DFT results

* Ta2NbTi2C5 [R3m, No. 160], -0.75% uniaxial strain along [0001]: r2SCAN meta-GGA cell length a 3.133 angstrom, c lattice constant 37.95 angstrom, D_calc 9.426 g/cm^3, mean nearest-neighbour (NN) spacing 2.200 angstrom, minimum first-shell coordination distance d_min of C 2.182 angstrom, d_max from C to its first coordination shell 2.235 angstrom
* Bi2S3, 2D sheet, +2% biaxial strain in its plane: r2SCAN meta-GGA ionisation energy 6.72 eV